Calculated properties

Crystal, Space group, Case, Theory, Remark, Total magnetic moment per cell [μB], max. atomic spin moment m_s [μB]
MgZn3Se2Te2, P3m1, "Sb substituting for Zn (next to 1 Se and 3 Te), 1 in 12", GGA-PBEsol, doubtful, 0.333, 0.082